When P_I in trigonal AcH₂I (No. 164) is calculated with r²SCAN+rVV10, against HSE06's band edges, the donor ionization energy is 2.08 eV and the distance of the deepest charge transition level from the closer band edge is 1.43 eV.
When CuIn3Sb2Te2 (P-4m2) (temperature: 300) is calculated with HSE06, the lattice part of the thermal conductivity parallel to c at 300 K (Boltzmann transport theory, HSE06 hybrid DFT) is 5.28 W/m-K.
When neutral V_Cu in orthorhombic Tl₂Cu₂SnS₄ (No. 72) is calculated with r2SCAN, the ΔM_tot per vacancy is 0.00 μ_B.
When tetragonal MgHgSe₂ (No. 115) is calculated with r²SCAN+rVV10, the calculated density is 5.79 g/cm^3, the energy relative to competing phases is 37 meV per atom and the cohesive energy E_c is 2.82 eV/atom.
We ran r2SCAN on a dilute Cu solute in ScGe2 (Cmcm) and found that its ΔH_sol(Cu on Ge site) is 0.58 eV, its heat of solution of copper on the germanium sublattice at the solubility limit is 0.92 eV, its Cu_Ge defect relaxation volume ΔV_rel is -3.6 Å³ and its binding energy between a vacancy and substitutional copper on the germanium site is -0.15 eV.
When a (010) slab of monoclinic NiIrO₄ (No. 13) is calculated with r2SCAN, the work function is 5.94 eV.
When a (001) slab of tetragonal SrV₄O₉ (No. 85) is calculated with r²SCAN+U, the E_ads(H) on an anion is 0.09 eV.
We ran PBEsol on the (010) surface of Cu3Nb2O8 (P-1) and found that its surface energy is 0.63 J/m².
We ran r2SCAN on a (112̄3) slab of rhombohedral Zr₆ON (No. 148) and found that its surface energy is 1.83 J/m².
We ran r2SCAN on the (321) surface of Ti4Ni4Si7 (I4/mmm) (no spin) and found that its surface energy is 2.13 J/m².
When a (0001) slab of SmSI-type hafnium nitride chloride is calculated with the study of adsorption in HSE06+D4 (starting from r²SCAN+rVV10's structures), the H adsorption energy (HSE06+D4) is 2.24 eV.
We ran r²SCAN+U on trigonal NiSnTeO₆ (No. 163) and found that its shear modulus is 106 GPa and its elastic modulus is 269 GPa.
We ran r2SCAN on orthorhombic CuSbS (No. 62) and found that its volume per atom is 22.5 Å³ per atom.
When FeSb2O6 (P42/mnm) is calculated with HSE06, the volume per atom is 11.4 Å³ per atom.
We ran r²SCANh on InMo3Se3 (P63/m) and found that its volume per atom is 22.8 Å³ per atom.
When orthorhombic BaRhAl₄ (No. 51) is calculated with r2SCAN, the lowest E_f (antisite pair) is 1.75 eV.